{"compound": "Si-terminated PtSi(011) with one Pt atom 4.0 Å below the surface replaced by Ru", "system": "indexed with b < a < c", "method": "BEEF-vdW on rescaled rev-vdW-DF2 geometries", "remark": "the same calculation in rev-vdW-DF2 missed its lab check on pure metals", "substitution energy (Ru taken from solid Ru, Pt returned to solid Pt) [eV]": -0.25}
{"compound": "freestanding (100)-oriented tetragonal Hf0.5Zr0.5O2 (P42/nmc) thin film with a thickness of 8 cation layers", "system": "top and bottom each with 3 replacement(s) of one O by 2 F per 37 Å² cell, alternating atomic layers of Hf and Zr, (hkl) in the 3.6 × 3.6 × 5.2 Å setting", "method": "r2SCAN+rVV10", "remark": "not checked against measurements; it may have no barrier to the lower form; only metastable", "spacing between cation layers 1 and 2 (counted from the face with the higher vacuum level) [Å]": 1.971, "spacing between cation layers 2 and 3 (counted from the face with the higher vacuum level) [Å]": 1.751, "spacing between cation layers 3 and 4 (counted from the face with the higher vacuum level) [Å]": 1.811, "spacing between cation layers 4 and 5 (counted from the face with the higher vacuum level) [Å]": 1.822, "spacing between cation layers 5 and 6 (counted from the face with the higher vacuum level) [Å]": 1.705, "spacing between cation layers 6 and 7 (counted from the face with the higher vacuum level) [Å]": 1.983}
{"compound": "antipolar orthorhombic Pbca ZrO2 with a neodymium cation fraction of 12.5% and a compensating oxygen-vacancy concentration of 3.12% of O sites", "system": "zero stress, one Zr28Nd4O62 special quasirandom structure (SQS)", "method": "r2SCAN", "remark": "not checked against measurements; 4f levels left out", "calculated band gap (counting any defect levels) [eV]": 4.12}
{"compound": "trigonal Te", "system": "Sn_{Te} center, under the most favourable growth conditions for the dopant, Δμ_Sn = -0.58 eV and Δμ_Te = 0 eV relative to the elemental phases", "method": "r2SCAN+rVV10 with HSE06 band edges", "remark": "an unsure finite-size correction; not checked against measurements", "formation energy with Fermi level at valence band top (charge -1) [eV]": 1.41, "formation energy with Fermi level at valence band top (charge -2) [eV]": 1.46, "formation energy with Fermi level in mid gap [eV]": 0.85}
{"compound": "In-Ga-O in the amorphous phase (In:Ga at. ratio 1:1)", "system": "O atom (bonded to 1 In and 2 Ga; to 2 In and 2 Ga without the defect; 3.51 Å from the defect) at interstitial H (charge -1; as H on metal; nearest metals Ga at 1.7 Å, Ga at 2.2 Å, In at 2.3 Å, In at 2.9 Å and Ga at 3.1 Å)", "method": "HSE06 on r2SCAN geometries", "remark": "such values missed their lab check; a learned potential made the glass; usually not the lowest form at this charge; includes a lasting rearrangement of the glass", "quadrupole coupling C_Q of ¹⁷O [MHz]": 4.97}
{"compound": "V_O defect in amorphous In2O3", "system": "180-atom cell, configuration 1", "method": "HSE06", "remark": "a learned potential made the glass; not checked against measurements; corrected for the glass's own relaxation; a lower path may be missing", "long-range migration barrier from the deepest site (charge +2) [eV]": 0.93}
{"compound": "amorphous Si3N4 surface with 4.3 NH2 nm⁻² and 4.3 NH nm⁻²", "system": "N,N-dimethylaniline adsorbed, lateral cell area: 1.16 nm²", "method": "ωB97M-V//r2SCAN+rVV10", "remark": "not checked against measurements; one patch of a glass that a learned potential made; the reference surface relaxed to a lower form; the slab has a lower form", "molecular adsorption energy (negative if bound) [eV]": -0.90}
{"compound": "V + V system (two neutral atoms in free space)", "system": "lowest-energy spin-unrestricted solution found", "method": "scalar-relativistic r2SCAN", "remark": "spin-contaminated, so the true ground state's may differ", "net number of unpaired spins (0.2 Å apart)": 0.00, "net number of unpaired spins (1.6 Å apart)": 2}
{"compound": "gaseous InMe(CF3)", "system": "name: methyl(trifluoromethyl)indium", "method": "PBE0-D3(BJ)//ωB97X-D3(BJ)", "remark": "not checked against measurements", "vertical ionization energy [eV]": 7.82, "adiabatic ionization energy [eV]": 6.73, "vertical electron affinity [eV]": 1.45, "adiabatic electron affinity [eV]": 1.95, "anion vertical detachment energy [eV]": 2.28}
{"compound": "zinc-blende GaAs", "space_group": "F-43m", "system": "Zr on Ga's site, charge +1, no free-carrier scattering, 1e20 defects/cm³", "method": "r2SCAN + T-matrix and Boltzmann transport", "remark": "this method missed its lab check on dopants that give free carriers", "lattice thermal conductivity at 300 K (with only the defect's mass change) [W/(m K)]": 40.6}
{"compound": "CHCHCHCC bound to the silicon-terminated (10-11) face of hexagonal-phase MoSi2", "method": "rev-vdW-DF2", "net Bader charge on the adsorbate [e]": -3.46, "work function change on adsorption (one adsorbate per 1.07 nm²) [eV]": -0.40, "highest harmonic wavenumber of the adsorbate [cm-1]": 3066}
{"compound": "wurtzite ZnO", "space_group": "P63mc, no. 186", "system": "nearest-neighbor Zn_{i}–N_{O} pair, charge +2, spin 1/2, about C1 symmetry, nucleus: Zn with 3 O at 1.91 to 2.00 Å and 1 N at 2.20 Å, 2.2 Å from the atom with the most spin", "method": "HSE06", "remark": "the isotropic part lacks core polarization", "principal ⁶⁷Zn hyperfine value (smallest in size) [MHz]": -11.7, "principal ⁶⁷Zn hyperfine value (middle in size) [MHz]": -24.3, "principal ⁶⁷Zn hyperfine value (largest in size) [MHz]": -27.3}
{"compound": "gas-phase reaction SiH3N(CH3)2 + HI → SiH3I + HN(CH3)2", "method": "transition-state theory with Eckart tunneling on ωB97M-V//ωB97X-D3(BJ)", "remark": "this method missed its lab check on rates; overstated, as the saddle lies below the reactants", "log10 of the rate constant in cm³ molecule⁻¹ s⁻¹ (100 °C, high-pressure limit)": -11.9, "log10 of the rate constant in cm³ molecule⁻¹ s⁻¹ (200 °C, high-pressure limit)": -12.4, "log10 of the rate constant in cm³ molecule⁻¹ s⁻¹ (300 °C, high-pressure limit)": -12.6, "log10 of the rate constant in cm³ molecule⁻¹ s⁻¹ (400 °C, high-pressure limit)": -12.8}
{"compound": "InGaZnO4", "space_group": "P2/m, no. 10", "system": "nearest-neighbor Zn_{Ga}–Mg_{Zn} pair, Ga and Zn ordered in rows, charge -1, atom: Zn with 5 O at 1.98 to 2.34 Å, part of the defect", "method": "HSE06 ΔSCF on r2SCAN geometries", "remark": "such values missed their lab check, which had only other elements", "core-level Zn 2p binding-energy shift (relative to the perfect crystal) [eV]": -0.55}
{"compound": "Rh", "space_group": "Fm-3m, no. 225", "system": "densely packed, square-faceted A step on the (111) facet, no reconstruction, monolayer-high, from the (335) vicinal surface with 8.5 Å wide terraces", "method": "r2SCAN+rVV10 on rescaled PBEsol geometries", "remark": "such dipoles came out smaller than the few measured ones", "step dipole moment per period (positive if it lowers the work function) [D]": 0.150}
{"compound": "iPr-dad adsorbed on Co/Si-terminated CoSi(100)", "system": "iPr-dad: 1,4-diisopropyl-1,4-diazabutadiene", "method": "detailed balance with unit sticking on rev-vdW-DF2", "remark": "this method missed its lab check on binding energies", "log10 of the desorption rate constant in s⁻¹ (200 °C)": -9.3, "log10 of the desorption rate constant in s⁻¹ (300 °C)": -4.2, "log10 of the desorption rate constant in s⁻¹ (400 °C)": -0.6}
{"compound": "regular Si-N bond near the interface of Si3N4 on Si(001)", "system": "0.5 Å into the Si from interface 1, total charge 0, reaction: Si-N + H2O → Si-OH + H-N", "method": "r2SCAN", "remark": "one path at one site in one model; not checked against measurements", "energy of the transition state relative to the neutral site alone and H2O in the gas [eV]": 0.68, "energy of the final state relative to the neutral site alone and H2O in the gas [eV]": 0.05}
{"compound": "dissociative electron attachment to gas-phase HfCl3(OH) yielding Cl⁻ and HfCl2(OH)", "method": "CCSD(T)//ωB97X-D3(BJ)", "remark": "not checked against measurements", "thermochemical threshold energy at 0 K [eV]": 1.72}
{"compound": "amorphous In-Ga oxide (In:Ga = 3:1)", "system": "O atom (bonded to 2 In and 1 Ga at 1.82 to 2.24 Å), defect-free, quenched sample 3", "method": "LAK on r2SCAN geometries", "remark": "such values missed their lab check; a learned potential made the glass", "quadrupole coupling C_Q of ¹⁷O [MHz]": 4.95}
{"compound": "cyclo[CH2CHCHCHCHCH]* decomposition to C6H6* and adsorbed atomic hydrogen on the (111) surface of molybdenum", "method": "r2SCAN+rVV10//rev-vdW-DF2", "remark": "not checked against measurements", "reaction energy (each species adsorbed separately) [eV]": -0.73}
{"compound": "ZrO2:Gd,Ge (P21/c monoclinic), Gd on 6.25% and Ge on 3.12% of cation sites, compensating vacancies on 1.56% of O sites", "system": "zero stress, one Zr29Gd2GeO63 special quasirandom structure (SQS)", "method": "r2SCAN+rVV10", "density [g/cm³]": 5.908, "effective polar phonon frequency [cm-1]": 341}
{"compound": "α-quartz SiO2(0001) with 9.7 geminal silanols per nm²", "system": "etch step (*O)2SiF2 + HCOOH(g) → (*O)SiF2(OCHO) + *OH (HCOOH breaking the Si-O back bond), 1.44 nm² cell", "method": "rev-vdW-DF2//r2SCAN+rVV10", "remark": "not checked against measurements", "adsorption energy before reaction (negative if bound) [eV]": -0.71, "reaction energy (from the separated reactants to the product) [eV]": 0.73, "reaction energy (from the separated reactants to the product, at the best site found) [eV]": 0.18}
{"compound": "the reactant complex of the gas-phase protolysis TiF4 + CH3CH(CH3)OH → Ti(CH3CH(CH3)O)F3 + HF", "system": "singlet", "method": "PW6B95-D3(BJ)//ωB97X-D3(BJ)", "remark": "not checked against measurements", "enthalpy at 298 K relative to the separated reactants [kJ/mol]": -61.9}
{"compound": "single gas-phase pair of neutral Re and Pb atoms", "system": "in the lowest electronic state located", "method": "scalar-relativistic r2SCAN", "highest occupied orbital energy (0.45 Å apart) [eV]": -3.30, "highest occupied orbital energy (0.5 Å apart) [eV]": -3.51, "highest occupied orbital energy (0.6 Å apart) [eV]": -5.10, "highest occupied orbital energy (0.7 Å apart) [eV]": -5.49, "highest occupied orbital energy (0.8 Å apart) [eV]": -5.47, "highest occupied orbital energy (0.9 Å apart) [eV]": -5.57}
{"compound": "one Ga atom on suspended single-layer 1T-PtS2 with a closest-spaced pair of V_S, one per face", "system": "at the first-order saddle point of the penetration path", "method": "r2SCAN+rVV10", "deformation energy of the sheet [eV]": 2.73}
{"compound": "α-Ga2O3", "space_group": "R-3c, no. 167", "system": "Fe_{Ga} center", "method": "DD-RSH-CAM", "remark": "a charge may not be stable; this method missed its lab check on levels", "emission width at 300 K (electron capture at charge +1) [eV]": 0.76}
{"compound": "gas-phase reaction ZnMe(tBu) → ZnHMe + Me2C=CH2", "method": "r2SCAN-D4//PBE0-D3(BJ)", "remark": "not checked against measurements", "activation enthalpy at 298 K (one step) [kJ/mol]": 177.9}
{"compound": "Cu (111), bare", "system": "bis(ethylcyclopentadienyl)ruthenium adsorbed on a full inhibitor layer of acetylacetone (enol) (bound by Hacac → C5H7O2* + ½ H2; 2.7 per nm²), less one molecule per cell,, lateral cell area: 1.48 nm²", "method": "rev-vdW-DF2//r2SCAN+rVV10", "remark": "not checked against measurements; the inhibitors move aside, over an unknown barrier", "molecular adsorption energy (negative if bound) [eV]": -0.78}
{"compound": "elementary step H2O* + Cl* → HCl* + OH* on Al/Ni-terminated NiAl(110)", "method": "harmonic transition-state theory on rev-vdW-DF2", "remark": "this method missed its lab check on barriers; a lower minimum lies just before the saddle", "log10 of the forward rate constant in s⁻¹ (200 °C, per site at unit coverages)": 6.1, "log10 of the forward rate constant in s⁻¹ (300 °C, per site at unit coverages)": 7.4, "log10 of the forward rate constant in s⁻¹ (400 °C, per site at unit coverages)": 8.3}
{"compound": "hcp Ru(0001) / B20 PtAl(001) junction", "system": "stacking from bottom to top, 15:4 coincidence cell, strain ≤ 1%, close-packed rows rotated by 7° from one crystal to the next", "method": "PBEsol with spin–orbit coupling + Landauer transport", "remark": "the same calculation in r2SCAN missed its lab check on sharp joins of pure metals; an idealized interface; sensitive to the cell, as the crystal has few channels; may not be converged", "specific resistance [fΩ m²]": 8.50, "mean electron reflection probability (incident from the lower Ru) [%]": 94.7, "mean electron reflection probability (incident from the upper PtAl) [%]": 54.5, "Landauer conductance per area [×10¹⁵ S/m²]": 0.08772}
{"compound": "CCCC adsorbed on Ir(211)", "method": "RPBE//rev-vdW-DF2", "remark": "the same calculation in rev-vdW-DF2 missed its lab check", "formation energy (against CH4(g) and H2(g)) [eV]": 7.33}
{"compound": "gas-phase ion-pair formation e⁻ + PhCOOH → Ph⁺ + HOCO⁻ + e⁻", "system": "parent molecule: benzoic acid", "method": "CCSD(T)//ωB97X-D3(BJ)", "remark": "not checked against measurements", "thermochemical threshold energy at 0 K [eV]": 11.37}